HSE predicts that bcc vanadium has a D(E) averaged from about 0.4 eV below to about 0.4 eV above EF of 1.285 states/eV per atom. r²SCAN gives heazlewoodite-type trinickel diselenide(0001) (19.0 Å film) a D(E) averaged from about 0.2 eV below to about 0.2 eV above EF of 0.600 states/eV per atom. GGA-PBEsol predicts that substitutional Cr on the Al site (next to 6 Al and 8 Ru) in tetragonal Ru2Al3 (space group I4/mmm) (1 in 15) has a unit-cell edge length a of 3.067 Å, a lattice parameter c of 14.28 Å, an average distance from the dopant site to its 14 nearest neighbors of 2.769 Å and a relative variation of the volume per atom of -0.235 %. LDA predicts that neutral antisite Se on the S sublattice (next to 4 Mg) in trigonal Mg3Cd3S2Se4 (space group P3m1) (36-atom cell) has a theoretical max. energy gap near EF of 0.883 eV and a theoretical ε(lowest unoccupied) − ε(highest occupied) of 0.883 eV. GGA-PBEsol gives substitutional O on the N site in rhombohedral dicalcium nitride (Ca2N) (space group R-3m) (1 in 16) a substitutional energy of -3.55 eV. GGA-PBEsol predicts that hexagonal Ca2Pb3As3O12Br (space group P63/m) has an elastic stiffness c33 of 127.6 GPa, an elastic stiffness c44 of 23.86 GPa, a max. Γ phonon freq. (computed cell) of 861.3 cm-1, a Poisson's ratio (Hill) of 0.315, a longitudinal acoustic velocity (polycrystalline average) of 4.041 km/s and a polycrystalline shear wave velocity of 2.101 km/s. PET-MAD-S 1.6 (machine-learned potential) predicts that rhombohedral Nb3W4 (space group R-3m) has a Hill-averaged shear modulus GH of 76.45 GPa, a VRH Young's modulus of 201.0 GPa, an elastic stiffness c11 of 285.4 GPa, an elastic stiffness c12 of 129.1 GPa, an elastic stiffness c13 of 128.8 GPa and an elastic stiffness c33 of 282.0 GPa. GGA-PBEsol gives Ti3Cu4Al (space group Pmm2) a D(E) averaged from about 0.4 eV below to about 0.4 eV above EF of 0.677 states/eV per atom. GGA-PBEsol gives monoclinic Pd4Au2Cu5 (space group C2/m) a K0 of 182 GPa. r²SCAN predicts that a neutral Rh vacancy in half-Heusler HfRhAs (24-atom cell) has a mean outward displacement of first-shell atoms from the defect site of -0.111 Å and a displacement d_max of the most displaced host atom of 0.181 Å. r2SCAN+rVV10 gives neutral antisite Tl on the Zn sublattice in monoclinic LiTlZnSe2 (space group C2/m) (30-atom cell) a theoretical max. energy gap near EF of 0.782 eV and a theoretical ε(lowest unoccupied) − ε(highest occupied) of 0.000 eV. MACE-MPA-0 (machine-learned potential) predicts that orthorhombic Sc2PdCuAl4(110) (space group Amm2) (8.8 Å film) has a surface energy γ of 1.64 J m-2. r²SCAN predicts that tetragonal Nb2MnSi2 (space group P4/mbm) (remark: not the ground state) has a formation energy of -0.62 eV per atom. GGA-PBEsol predicts that a neutral H interstitial in rhombohedral Hf2Se3 (space group R-3) (30-atom cell) has a D(E) averaged from about 0.4 eV below to about 0.4 eV above EF of 0.392 states/eV per atom. r²SCAN predicts that substitutional Mo on the Ti site in ordered inverse spinel magnesium orthotitanate (1 in 4) has a unit-cell edge length a of 5.983 Å, a lattice parameter c of 8.468 Å, an average distance from the dopant site to its 6 nearest neighbors of 2.041 Å and a relative variation of the volume per atom of 1.203 %. r2SCAN+rVV10 gives a neutral Mn vacancy in tetragonal MnCu3Al4 (space group P4/mmm) (32-atom cell) a D(E) averaged from about 0.4 eV below to about 0.4 eV above EF of 0.285 states/eV per atom, a spin polarization ratio near the Fermi energy of -12.97 %, a total magnetization of the cell of 8.421 μ_B and a largest atomic spin magnetic moment of 3.043 μ_B. vdW-DF3-opt2 predicts that a (10-10)-oriented film of Ta2Co3Sn (about 13 Å thick (on the ordered crystal's own axes), with Ir for the outermost Co) has an E_vac − EF of 5.00 eV. HSE predicts that a neutral Se vacancy (site 1 of 2) in triclinic MnGa2S2Se2 (space group P1) (35-atom cell) has a mean outward displacement of first-shell atoms from the defect site of -0.151 Å and a displacement d_max of the most displaced host atom of 0.649 Å. GGA-PBEsol predicts that orthorhombic Co5Cu2(100) (space group Immm) (6.2 Å film) has a D(E) averaged from about 0.2 eV below to about 0.2 eV above EF of 1.097 states/eV per atom and a largest atomic spin magnetic moment of 1.907 μ_B. HSE12s predicts that the (111) surface of Tl2PtCl6 (space group Fm-3m) (5.6 Å film) has a conduction band minimum below the vacuum level of 4.39 eV. r²SCAN gives substitutional Ti on the Hg site in stannite Cu2HgGeS4 (space group I-42m) (1 in 5) a substitutional energy of -1.65 eV. HSE predicts that a neutral Ba vacancy (site 1 of 2) in Ba8Sb5Te (space group I-4) (28-atom cell) has a D(E) averaged from about 0.4 eV below to about 0.4 eV above EF of 0.707 states/eV per atom. GGA-PBEsol predicts that a (10-10)-oriented film of CaMgAu2 (about 9 Å thick (on the ordered crystal's own axes), with Zn for the outermost Au) has a D(E) averaged from about 0.2 eV below to about 0.2 eV above EF of 0.565 states/eV per atom. LDA gives substitutional Ni on the As site in luzonite Cu3AsS4 (1 in 5) a D(E) averaged from about 0.4 eV below to about 0.4 eV above EF of 0.369 states/eV per atom. r²SCAN predicts that substitutional Se on the O site (site 1 of 2) in rhodium sesquioxide(II) (1 in 24) has a theoretical max. energy gap near EF of 0.756 eV and a theoretical ε(lowest unoccupied) − ε(highest occupied) of 0.756 eV. Experimentally, undoped Rh2O3 (Rh2O3-I, corundum, R-3c) has an optical gap of 1.22 eV (indirect, weak transition near 830 nm, reflectance). GGA-PBEsol gives substitutional Hf on the Zr site (site 1 of 3) in rhombohedral Zr6NbC7 (space group R-3m) (1 in 18) a substitutional energy of -0.14 eV. rev-vdW-DF2 gives the (100) surface of WRh (space group Pmma) (11.0 Å film) a D(E) averaged from about 0.2 eV below to about 0.2 eV above EF of 0.805 states/eV per atom. GGA-PBEsol predicts that tetragonal Mg4ScZn5(110) (space group P4/mmm) (4.6 Å film) has a theoretical band gap of 0.00 eV. LDA predicts that a neutral In vacancy (site 6 of 6) in monoclinic In6GaAlN8 (space group Cm) (32-atom cell) has a theoretical ε(lowest unoccupied) − ε(highest occupied) of 0.000 eV. optB88-vdW gives substitutional B on the Si site (site 11 of 11) in monoclinic Ge5Si11 (space group Cm) (1 in 22) a theoretical max. energy gap near EF of 0.543 eV and a theoretical ε(lowest unoccupied) − ε(highest occupied) of 0.000 eV. HSE predicts that tetragonal Mg8LaZn4 (space group I4/mmm) (remark: doubtful) has a D(E) averaged from about 0.4 eV below to about 0.4 eV above EF of 0.278 states/eV per atom. r²SCAN gives monoclinic Au7AgIn2Sb2 (space group C2/m) a D(E) averaged from about 0.4 eV below to about 0.4 eV above EF of 0.387 states/eV per atom.